Computed values

SCAN run on hexagonal molybdenum disilicide (0001), thickness t = 6.6 Å (remark: doubtful: it includes the strain energy of another functional's geometry) finished: surface energy σ = 2.26 J m⁻²
HSE06@PBE run on cesium hexafluorobismuthate (CsBiF₆), thin film exposing the (112̄0) face, approximately 8 Å thick, with H on the outermost F sites finished: electron affinity = 4.07 eV
DFT (PBE) run on Ag1 Na2 Sn1 (101̄0) [P6₃/mmc], thickness t = 12.6 Å finished: WF = 3.05 eV
SevenNet-l3i5 (machine-learned potential) run on Ge5 N8 Sn1 [R3̄m], substitutional oxygen impurity at the nitrogen site (next to 4 Ge), 1-in-16 replacement finished: substitution energy = -1.89 eV